HSE06@PBE gives monoclinic Sn$_{2}$GeSi$_{3}$N$_{8}$ (#6) a calculated band gap of 3.2 eV.

PBE+D3(BJ) gives a nanosheet of rhombohedral Sc$_{2}$SeTe$_{2}$ (#166) (1 layer) a cleavage energy of 0.5 J/m2.

PET-OMat-S+D3(BJ) (machine-learned potential) gives triclinic Sn$_{3}$Si$_{2}$C$_{4}$Ge (#1) a volume of 15 Å³/atom.

HSE gives the (110) surface of CuAsN2 (I-42d) (9.6 Å film) a calculated band gap of 0.5 eV.

PBE0@PBE gives GaAlN2 (P3m1) a calculated widest gap near the Fermi level of 4.588 eV and a calculated gap between filled and empty levels of 4.588 eV.

r²SCAN predicts that N$_{O}$ in calcite-type scandium orthoborate (#167) (8.33% N) has a net spin moment of the cell of 1 μB and a largest spin moment on one atom of 0.573 μB.

PBE+D3(BJ) predicts that a nanosheet of monoclinic HfZrSe$_{2}$Te$_{2}$ (#6) (1 layer) has a cleavage energy of 0.5 J/m2.

LDA (VWN) gives a nanosheet of orthorhombic MoReS$_{4}$ (#59) (1 layer) a density of states within about 0.2 eV of the Fermi level of 0.508 states/eV per atom.

MACE-MPA-0 (machine-learned potential) predicts that orthorhombic Y$_{2}$Sc$_{3}$N$_{5}$ (#71) has a bulk modulus of 187 GPa.

rev-vdW-DF2 predicts that Si$_{i}$[0] in rhombohedral ordered Ge$_{0.2}$Si$_{0.8}$ (#160) (30-atom cell, Ge-rich) (remark: doubtful: it includes the strain energy of another functional's geometry) has a defect formation energy of 3.7 eV.

r²SCAN predicts that an ilmenite-type magnesium metagermanate(0001) slab (#148) (13.8 Å film) has an electron affinity of 1.6 eV.

GGA-PBEsol predicts that a nanosheet of InSb$_{3}$Se$_{3}$Te$_{3}$ (remark: doubtful) has an electron affinity of 4.9 eV.

GGA-PBEsol predicts that Bi3AlGa2 (I-4m2) has a lattice constant a of 4.483 Å, a lattice constant c of 18.97 Å, a density of 6.913 g/cm³, a mean distance to the nearest neighbour of 2.741 Å and a shortest distance between two atoms of 2.739 Å.

GGA-PBE gives rhombohedral MgSnCTe (#160) a lattice constant a of 3.882 Å, a lattice constant c of 21.52 Å, a density of 5.013 g/cm³, a mean distance to the nearest neighbour of 2.346 Å and a shortest distance between two atoms of 2.181 Å.

GGA-PBEsol predicts that tetragonal MoW$_{3}$Ge$_{4}$Si$_{4}$ (#107) has a volume of 14 Å³/atom.

GGA-PBE predicts that a hexagonal ordered Hf$_{0.5}$Zr$_{0.5}$(11$\bar{2}$0) slab (#187) (12.9 Å film) has a surface energy of 1.7 J/m2.